Computed values

We ran r²SCAN+rVV10 on the reaction AlEt3 → C6H14Al* + H* (by C-H scission; AlEt3 = triethylaluminium) at a full inhibitor layer of aniline (bound by aniline → C6H6N* + ½ H2; 2.6 per nm²) on pristine Mo(110) (1.54 nm² cell) (remark: not checked against measurements; other bonds change too) and found that its final-state energy with products adsorbed, relative to reactants at infinite separation is 0.26 eV.

When [TiF4(H2O)2] dissolved in water (octahedral, singlet) is calculated with B3LYP-D4/C-PCM with no outer waters, the min. bond length (Ti-F) is 1.796 Å, the longest Ti–F bond distance is 1.825 Å and the titanium–water bond length is 2.183 Å.

We ran r²SCAN-D4/SMD//B3LYP-D4 with 12 explicit outer waters on the ligand substitution [Ni(CH2N5)(H2O)5]⁺ + CH2N5⁻ → [Ni(CH2N5)2(H2O)4] + H2O in aqueous solution (ligand, in any protonation state: 5-aminotetrazolate) (remark: the same calculation in ωB97M-V/SMD missed its lab check; the method's mean absolute error on like measurements is 1.9 log units) and found that its log K for binding at 25 °C is 3.4.

We ran transition-state theory on optB88-vdW//r²SCAN+rVV10 on tetrakis(dimethylamido)molybdenum adsorbed on clean TiN(100) (1.16 nm² cell, gas at 10 Pa) (remark: not checked against measurements; crowded by its periodic images) and found that its log10 of the equilibrium fractional coverage by the intact molecule at 250 °C, ignoring reactions is 0.0.